Computed values

InGaZnO4 (P2/m), Al on Zn's site next to interstitial O, Ga and Zn ordered in rows, charge 0, spin 1/2, about C1 symmetry, nucleus: Zn with 5 O at 2.00 to 2.22 Å, 2.38 Å from the atom with the most spin / HSE06 hybrid DFT (remark: this charge is never the stable one; the isotropic part lacks core polarization) / ⁶⁷Zn isotropic hyperfine interaction A_iso -7.85 MHz / ⁶⁷Zn dipolar hyperfine coupling T (A∥ = a_iso + 2T) 1.50 MHz